1. a free-standing (-111) film of 2 cation layers cut from monoclinic (P21/c) Hf0.5Zr0.5O2, Hf and Zr in alternate planes, with 4 H2O taken up on each face per 44 Å² cell: one-shot HSE06 on r²SCAN+rVV10 orbitals and geometries (remark: not checked against measurements; some molecules are loosely bound and turn easily; sensitive to the arrangement of H; the k-mesh can miss a band edge) ionisation energy (mean of both faces) 6.30 eV, electron affinity averaged over both surfaces 0.53 eV, calculated band-gap energy (counting any surface states) 5.77 eV
2. free-standing (001) slab of polar orthorhombic (Pca21) ZrO2 with 6 cation layers, polar axis [001], (1×2) surface cell of 53 Å² with 1 × (F⁻ adsorbed on the P+ surface, F substituted for O on the P− surface): one-shot HSE06 on r²SCAN+rVV10 orbitals and geometries (remark: not checked against measurements; the k-mesh can miss a band edge) ionization potential E_vac − E_VBM at the positively polarized surface 8.92 eV, IP (P⁻ surface) 8.47 eV, electron affinity (EA) on the face with positive polarisation charge 3.69 eV, electron affinity of the negative polar surface 3.23 eV, calculated band-gap energy (counting any surface states) 5.23 eV
3. a free-standing (100) film of 8 cation layers cut from tetragonal (P42/nmc) HfO2, indexed on a 3.6 × 3.6 × 5.2 Å cell, with 1 × (O replaced by 2 F) on each face per 37 Å² cell: one-shot HSE06 on r²SCAN+rVV10 orbitals and geometries (remark: this method missed its lab check; it may have no barrier to the lower form; only metastable; the k-mesh can miss a band edge) ionization energy from the bulk VBM at the surface with the higher vacuum level 9.98 eV, IP (bulk VBM, lower-vacuum-level side) 9.35 eV
4. self-standing TiO2(010) film of 2 cationic layers derived from the bulk brookite structure, indexed with a = 9.2 Å, b = 5.4 Å, c = 5.1 Å, no adsorbates: HSE06 on r²SCAN+rVV10 geometries (remark: not checked against measurements; the film left that phase as it relaxed, and what it became depends on the search; the k-mesh can miss a band edge) ionisation energy (mean of both faces) 9.34 eV, electron affinity averaged over both surfaces 4.24 eV, calculated band-gap energy (counting any surface states) 5.11 eV